Calculated properties

compound, symmetry, case, functional, remark, smallest-magnitude principal component of the indium-115 hyperfine interaction [MHz], indium-115 hyperfine tensor eigenvalue with the second-largest absolute value [MHz], principal ¹¹⁵In hyperfine coupling constant of largest magnitude [MHz]
bixbyite In2O3, Ia-3, "Ga on In's site next to Mo on In's site, charge +2, spin 1/2, on the In site with 6 O at a mean 2.19 Å and the In site with 6 O at a mean 2.19 Å, about C1 symmetry, nucleus: In with 6 O at 2.12 to 2.29 Å, 3.38 Å from the atom with the most spin", HSE06 hybrid DFT, the isotropic part lacks core polarization, 181, 181, 195